According to LAK on r²SCAN geometries, a Zn atom (bonded to 4 O; 2.48 Å from the defect) at an O vacancy holding two H (charge +2; as one H on metal and a hydroxyl; the missing O was bonded to 2 In and 2 Ga; nearest metals Ga at 1.8 Å, In at 2.0 Å, Ga at 2.4 Å, In at 2.6 Å and In at 3.7 Å) in melt-quenched amorphous InGaZnO<sub>4</sub> (quench rate 270 K/ps) (remark: such values missed their lab check; a learned potential made the glass; the sign means little, as η is near 1) has an electric quadrupole interaction constant C_Q(⁶⁷Zn) of -40.2 MHz.